DFT-PBEsol gives Bi substituting for Ti in SnB2TiO6 in R-3 (1 in 4) (remark: doubtful: the cells may differ in a second way, such as a distortion that only some of them made, so their differences needn't come from the stated change) a substitution energy of 6.36 eV.

PET-OMat-S (machine-learned potential) gives Y2ZrRh3 in P-3m1, No. 164 a shear modulus (Hill average) of 35.58 GPa, a Young's modulus (Hill average) of 97.22 GPa, an elastic constant C11 of 174.6 GPa, an elastic constant C12 of 101.8 GPa, an elastic constant C13 of 94.72 GPa and an elastic constant C33 of 159.0 GPa.

HSE12s predicts that a (0 1 0)-oriented surface of ordered In0.2Al0.8As0.6Sb0.4 in Imm2, No. 44 (6.3 Å film) has a theoretical band gap of 0.46 eV.

DFT-HSE06 gives KVS2O8 in R-3, No. 148 (remark: doubtful) a theoretical widest gap near the Fermi level of 3.350 eV.

vdW-DF3-opt1 predicts that MgScRhPd in F-43m, No. 216 (remark: doubtful: it includes the strain energy of another functional's geometry) has an energy of formation of -0.85 eV per atom.

optB88-vdW gives LaTa2Ir2 in I4/mmm, No. 139 a density of states within about 0.4 eV of the Fermi level of 0.621 states/eV per atom.

r²SCAN+D4 gives Al_Cd in BaCdOSe in P63mc, No. 186 (1 in 8) a theoretical widest gap near the Fermi level of 1.983 eV and a theoretical gap between filled and empty levels of 0.000 eV.

DFT (LDA) predicts that Br_B in AlB2-type niobium diboride in P6/mmm, No. 191 (12.5% Br) has a density of states within about 0.4 eV of the Fermi level of 0.413 states/eV per atom.

DFT-r2SCAN gives a (1 0 0)-oriented surface of TaFePt2 in I4/mmm, No. 139 (3.8 Å film) (remark: doubtful) a spin polarisation near the Fermi level of -11.78 %.

r²SCAN+D3(BJ) gives indium(III) phosphide in P42/mnm, No. 136 a theoretical band gap of 1.24 eV. Experimentally, InP (phase not stated) has a band gap of 1.35 eV (direct, approximate).

r²SCAN+D3(BJ)-ATM predicts that B substituting for Al (site 1 of 5) in InGa2Al5As8 in Cm (1 in 10) has a substitution energy of 2.33 eV.

DFT-HSE06 gives the (110) surface of La4Ag3Cu in P4/mmm (10.5 Å film) a work function of 2.85 eV.